Q: What does DFT-HSE06 give for near-interfacial Ga_i defect in an a-HfO2/a-InGaZn4O7 stack (5.0 Å into the amorphous HfO2 from interface 1, bonded to 6 O at charge +3) (remark: one site in one model; shallow levels aren't counted)?
A: The stable charge state across the a-InGaZn4O7 band gap is 3 e.

Task: estimate the PBEsol on HSE06 geometries result for the Ga_{Al}–Zn_{Al} center in corundum (Al2O3) (charge 0, spin 1/2, about C1 symmetry, nucleus: O with 3 Al at 1.84 to 1.92 Å and 1 Zn at 2.16 Å, 2.66 Å from the atom with the most spin) (remark: HSE06, which gave the structure, may spread the hole too far).
Answer: ¹⁷O isotropic hyperfine coupling constant -3.30 MHz, electron–nuclear dipolar coupling constant T for ¹⁷O (A∥ = A_iso + 2T) -7.15 MHz, electric quadrupole interaction constant eQV_zz/h of O-17 2.41 MHz and Voronoi atomic spin population ρ 0.045 electrons

Task: estimate the ωB97M-V//r2SCAN+rVV10 result for SiHMe3 adsorbed on hydroxylated wurtzite ZnO(0001), with 5.6 bridging OH per nm² (coverage 0.92 × 10¹⁴ cm⁻², molecular state) (remark: not checked against measurements; the slab has an unscreened polarization field; at best metastable, as a reacted form is lower in r2SCAN+rVV10).
Answer: binding energy to the surface (negative if bound) -0.58 eV

Task: estimate the HSE06 on r2SCAN geometries result for an O atom (bonded to 4 Zn; 2.80 Å from the defect) at interstitial H (charge +1; as a hydroxyl; nearest metals Zn at 2.3 Å, Zn at 2.5 Å, Zn at 2.5 Å, Zn at 2.5 Å and In at 2.6 Å) in amorphous ternary oxide containing indium and zinc in a mole ratio of 1 to 3 (remark: such values missed their lab check; a learned potential made the glass).
Answer: ¹⁷O C_Q 1.82 MHz

Q: What does HSE06 on r2SCAN geometries give for SiGe (F-43m) with Se on 1.56% of the Ge sites (3.7×10²⁰ cm⁻³) (ordered alloy, periodic array of neutral dopants, at the undoped r2SCAN lattice, no spin-orbit coupling) (remark: not checked against measurements; its carriers are neither clearly free nor bound)?
A: The shift of the valence band maximum on doping, referenced to the host atomic cores is -0.043 eV, the Bloch spectral weight of the VB edge is 98 % and the Se-projected weight of the valence-band edge is 0.7 %.

Task: estimate the r2SCAN on r2SCAN+rVV10 geometries result for a C atom (in a molecule with no bond to the surface; bonded to 3 H and C; one of 2 alike) of intact adsorbed SiHMe(OEt)2 on α-cristobalite SiO2(101) surface with 4.9 single silanol groups per nm² (adsorption density 0.61 nm⁻²).
Answer: Bader atomic charge q(C) in the electronic ground state 0.00 e, Bader charge on C in the core-hole state, including the charge of the hole -1.10 e, Bader electrons gained by the adsorbate upon core-hole creation (overestimates the charge transfer) 0.05 and range of initial-state C 1s core-level shifts among like atoms (max − min) 0.05 eV

Q: What does PBEsol on HSE06 geometries give for Te on Si's site next to Te on Si's site in diamond cubic Si (Fd-3m) (charge +1, spin 1/2, about C3v symmetry, nucleus: Si with 3 Si at 2.33 to 2.34 Å and 1 Te at 2.57 Å, with the most spin, mean of 3 alike) (remark: probably depends on the cell's size)?
A: The Voronoi atomic spin population ρ is 0.066 electrons.

Task: estimate the DFT-HSE06 result for the La_{Hf}–W_{Hf} center in HfO4Zr (Pc, #7) (polar orthorhombic phase, Hf and Zr in alternate (001) planes, charge -1, spin 1, about C1 symmetry, nucleus: La with 8 O at 2.23 to 2.92 Å, part of the defect, 3.68 Å from the atom with the most spin).
Answer: Voronoi atomic spin population ρ 0.004 electrons, d-projected spin magnetization within the atom's PAW sphere 0.003 electrons and f-projected spin magnetization within the atom's PAW sphere 0.001 electrons

Task: estimate the ωB97M-V/C-PCM//B3LYP-D4 result for the reaction of Si(CH3)3(NHSiF3) with HF in water to give Si(CH3)3(NH2) and SiF4 (in pure water, 1 M undissociated molecules, continuum solvation only) (remark: checked against only a few measurements).
Answer: Gibbs free energy of reaction at 25 °C -35.3 kJ mol⁻¹

Q: What does HSE06//r2SCAN+rVV10 give for HCl-covered Cu2O(111) (7.3 HCl/nm², initially bare) (surface area of 1.24 nm² per cell) (remark: a rebuilt layer, which a real surface needn't reach)?
A: The vacuum-level shift ΔE_vac from the unmodified surface, with the slab-interior potential as reference is 0.41 eV.

Q: What does DFT-HSE06 give for the point defect Fe_{Hf} in zircon-type HfO4Si (total spin moment of 7 μB in the +1 charge state and 6 μB in the 0 charge state, with a metastable structure in the +1 charge state) (remark: the spin is unsure)?
A: The (+/0) charge transition level above the VBM is 0.22 eV and the (+/0) charge transition level below the CBM is 7.02 eV.

Task: estimate the r2SCAN+rVV10 result for the band of the antisymmetric deformation of CH3 bonded to Pt (mixed with the antisymmetric deformation of CH3 bonded to two Mo and Pt; 2 modes per cell) at the reacting site after the step Pt(MeCp)Me3 → Pt(MeCp)Me2* + Me* on bare Mo(110) (1.1 nm² cell) (remark: not checked against measurements; other bonds also changed, which the equation doesn't show; the product may have lower forms).
Answer: IR intensity per cell with the field normal to the surface 0.2 km/mol

Q: What does RPBE on r2SCAN geometries give for Si on W's site in amorphous W50Si20N30 (mean over sites) (remark: not checked against measurements; a learned potential made the glass; some hops differ from the host atom's; some hops don't start from their lowest state; only 2 sites gave a value; sites were chosen for an easy hop of the host's atom)?
A: The solute–vacancy binding energy for an adjacent W vacancy (positive = attraction) is 0.18 eV and the activation energy offset from tungsten self-diffusion by vacancy hopping (migration energy difference minus vacancy binding energy) is -0.98 eV.

Task: estimate the r2SCAN+rVV10 result for an O atom (in C5H7O2, which has no bond to the surface; bonded to C; accepting 3 H bonds from N; one of 2 alike) of reacted acetylacetone (enol) (split into C5H7O2 (with no bond to the surface) and H (on N)) on GaN(10-10) with coadsorbed NH2 and H, one on each first-layer Ga and N atom, respectively (adsorption density 1.01 nm⁻²) (remark: other products may be lower).
Answer: internuclear distance of the oxygen-carbon bond 1.26 Å, smallest hydrogen–acceptor separation in hydrogen bonds donated to this atom by nitrogen 2.12 Å and height along the surface normal, measured from the adsorbate-free slab's topmost heavy atom 0.6 Å

Q: What does rev-vdW-DF2 give for Si2H6* on Co/Si-terminated CoSi(100) precovered with 4.3 PF3/nm² (in-plane cell area 1.17 nm²) (remark: this method missed its lab check on clean surfaces; an adsorbed state may be short-lived; it may split as it lands)?
A: The coverage-induced change in adsorption energy from the clean surface (positive if weaker) is 1.14 eV.

Q: What does harmonic transition-state theory on r2SCAN+rVV10//rev-vdW-DF2 give for the MoCl* to Mo* + Cl* step over Si-terminated Mo3Si(110) pre-covered by O at 5.9 per nm² (in-plane cell area 1.35 nm²) (remark: the same calculation in rev-vdW-DF2 missed its lab check on clean surfaces' barriers; the layer rearranges into a higher form than its reference, and a lower one may exist; the barrier may be too high, as the path starts above the reactants' lowest state)?
A: The log10 of the reverse rate coefficient in s⁻¹ per surface site at 300 °C, for unit coverages of the reacting species is 10.0.

Task: estimate the r2SCAN on r2SCAN+rVV10 geometries result for an Al atom (in C2H6Al; bonded to 2 C, and to 5 Cu of the surface) of the adsorbed product of the step AlMe3 → AlMe2* + Me* on bare Cu(110) surface (adsorption density 0.93 nm⁻²) (remark: the product may have lower forms).
Answer: Bader atomic charge q(Al) in the electronic ground state 2.02 e, Bader charge on Al in the core-hole state, including the charge of the hole 1.15 e and Bader electrons gained by the adsorbate upon core-hole creation (overestimates the charge transfer) 1.59

Q: What does DFT-r2SCAN give for interstitial O near the interface of SiO2 on Si0.75Ge0.25(001) strained to Si (1.9 Å into the amorphous SiO2 from interface 1, bonded to 1 Ge + 2 Si at charge +1, bonded to 2 Si at charge -2) (remark: one site in one model; shallow levels aren't counted)?
A: The defect charge q stable over the whole Si0.75Ge0.25 bandgap is 0.00 e.

Task: estimate the ωB97X-D3(BJ) result for the transition state of the gas-phase oxidative addition RuCl2(CO)2 + N2H4 → Ru(NH2)2Cl2(CO)2 (singlet path, step 2 of 2) (remark: spin-contaminated).
Answer: internuclear distance R(N-N) of the bond that undergoes scission 2.05 Å, Mayer bond order of the N-N bond cleaved in the reaction 0.48, ruthenium–nitrogen distance of the shorter bond formed during the reaction 1.94 Å, Mayer bond order (MBO) of the shorter Ru–N bond made in the reaction 0.88, internuclear distance R(Ru–N) for the longer bond formed on going from reactants to products 2.13 Å and MBO of the longer Ru–N bond formed by the reaction 0.54

Task: estimate the B2GP-PLYP-D3(BJ)//ωB97X-D3(BJ) result for the gas-phase dissociative ionization e⁻ + CrCp(NH2) → Cr(NH2)⁺ + Cp + 2 e⁻ (remark: not checked against measurements; spin-contaminated).
Answer: thermodynamic threshold (T = 0 K) 10.48 eV

Q: What does transition-state theory on RPBE with PBEsol's prefactor give for a single Cu adatom on V(110) (remark: the same calculation in r2SCAN+rVV10 missed its lab check on barriers; the slab's magnetism may be an artefact)?
A: The single-path hopping rate in the most favorable direction at 25 °C is 9.2e+08 s⁻¹, the single-path hopping rate in the most favorable direction at 100 °C is 4.1e+09 s⁻¹, the single-path hopping rate in the most favorable direction at 250 °C is 2.3e+10 s⁻¹ and the single-path hopping rate in the most favorable direction at 400 °C is 5.8e+10 s⁻¹.

Q: What does LAK with a full core hole on r2SCAN geometries give for an O atom (neighbours Ga at 1.84 Å (which has 4 O), In at 2.03 Å (4 O), In at 2.23 Å (4 O); 3.54 Å from the defect) at an O vacancy (charge 0; the missing O was bonded to 1 In and 2 Ga; nearest metals In at 1.6 Å, Ga at 1.7 Å, Ga at 2.4 Å, Ga at 3.2 Å and Ga at 3.7 Å) in amorphous In-Ga oxide (In:Ga = 1:2) (1 eV broadening, energy scale calibrated to ZnO's measured peak) (remark: such values missed their lab check; a learned potential made the glass)?
A: The O K-edge absorption onset at a cross section of 0.25 Mb is 530.95 eV, the centroid energy of the O K-edge absorption spectrum between 528 and 548 eV is 538.26 eV, the O K-edge XAS peak position (1st of 4 peaks) is 533.7 eV, the O K-edge absorption peak energy (2nd of 4 peaks) is 536.6 eV, the energy of the 3rd of 4 absorption maxima at the oxygen K edge is 537.9 eV and the E_peak (O K-edge XAS, peak 4 of 4) is 540.0 eV.

Task: estimate the DFT-PBEsol result for wurtzite ZnO:Sc with 8.33% cation-site substitution and 4.17% of cation sites vacant for charge compensation (unstressed single-domain crystal, disorder represented by a single Zn42Sc4O48 quasirandom cell) (remark: the same calculation in r2SCAN+rVV10 missed its lab check).
Answer: d31 -17.4 pm/V and d15 -11.0 pm/V

Q: What does BEEF-vdW on rescaled rev-vdW-DF2 geometries give for B diffusion into the Si-terminated MnP-type RhSi(011) surface (axes b < a < c, 1.3 B atoms/nm², from its most stable site up to 2.15 Å deep to that 2.15 to 4.3 Å deep) (remark: not checked against measurements; metastable, as a structure with a displaced host atom lies lower)?
A: The ZPE-uncorrected overall barrier is 1.36 eV.

Q: What does RPBE//rev-vdW-DF2 give for Al(CH3)3Cl on the (100) surface of rhodium (remark: the same calculation in rev-vdW-DF2 missed its lab check)?
A: The formation energy relative to Al(s), CH4(g), HCl(g) and H2(g) is 1.06 eV.

Task: estimate the DFT-r2SCAN result for cleavage along the (111) plane of AlFe (Pm-3m, #221) (cleaved with a step, in-plane cell dimensions 4.02 × 6.96 Å) (remark: not checked against measurements; a lower, probably false magnetic state was set aside).
Answer: relaxed cleavage energy (sum over both faces, most stable structure found in r2SCAN) 5.59 J/m2

Task: estimate the DFT-HSE06 result for the Cl_{O}–Ge_{Zr} center in monoclinic O2Zr (P21/c, #14) (lowest-energy configuration for each charge state) (remark: not checked against measurements).
Answer: lowest of the three principal elastic dipole components, charge -1, Fermi level pinned to the VBM (positive = lattice dilation) 6.8 eV, second-largest principal value of the elastic dipole tensor P_ij at q = -1 with the Fermi level at the valence band edge (positive sign for expansion) 16.6 eV and largest elastic dipole eigenvalue at charge -1, Fermi energy at the valence-band maximum (positive if the lattice expands) 26.4 eV

Q: What does RPBE give for an O dangling bond, one Ge back-bond, near the GeO2/Ge(110) interface (1.8 Å into the amorphous GeO2 from interface 1, total charge 0, reaction: O-H → bare O + H in a nearby bond) (remark: one path at one site in one model; not checked against measurements)?
A: The forward barrier height is 2.77 eV, the E_a,rev is 0.78 eV and the E_FS − E_IS is 2.00 eV.

Task: estimate the r2SCAN+rVV10 on rescaled r2SCAN geometries result for the V_O–He complex in O2Ru (P42/mnm, #136) (He neighbors: 3 Ru + 1 O, incl. vacancy formation energy, μ(He) from He(g), μ(O) from elemental O) (remark: not checked against measurements; run without spin, though r2SCAN would give the crystal moments).
Answer: energy of solution ΔE_sol (ZPE not included) 4.85 eV

Task: estimate the optB86b-vdW on r2SCAN geometries result for Rh diffusing by the vacancy mechanism in Ta (Im-3m, #229) (on the Ta sublattice, in a pair with one Ta vacancy) (remark: not checked against measurements).
Answer: migration barrier in all three dimensions 1.66 eV, maximum saddle-point energy of the dopant-moving jumps, with the lowest dopant–vacancy pair as zero 1.66 eV and impurity–vacancy binding energy (positive if attractive) 0.29 eV

Task: estimate the DFT-r2SCAN result for an O atom (bonded to 2 In and 2 Zn; 3.00 Å from the defect) at interstitial H (charge +1; as a hydroxyl; nearest metals Ga at 2.5 Å, Zn at 2.5 Å, Zn at 2.6 Å, In at 2.8 Å and Ga at 3.0 Å) in amorphous In-Ga-Zn oxide (In:Ga:Zn = 1:2:1) (remark: such values missed their lab check; a learned potential made the glass; the sign means little, as η is near 1).
Answer: ¹⁷O C_Q -2.39 MHz and η (EFG) 0.98

Task: estimate the detailed balance with unit sticking on optB88-vdW//rev-vdW-DF2 result for Al(C2H5)2Cp adsorbed on Al/Cu-terminated θ-CuAl2(101) (remark: the same calculation in rev-vdW-DF2 missed its lab check on binding energies).
Answer: common logarithm of the desorption rate coefficient k_des in s⁻¹ at 200 °C 3.0, common logarithm of the desorption rate coefficient k_des in s⁻¹ at 300 °C 5.5 and common logarithm of the desorption rate coefficient k_des in s⁻¹ at 400 °C 7.3